Simulation summary

HfCo2Al5 (space group I4/mmm) by PET-OMat-S (machine-learned potential) => shear modulus (VRH average) 93.90 GPa, Hill Young's modulus EH 225.7 GPa, elastic modulus C11 248.4 GPa, elastic modulus C12 64.99 GPa, elastic modulus C13 68.69 GPa, elastic modulus C33 234.5 GPa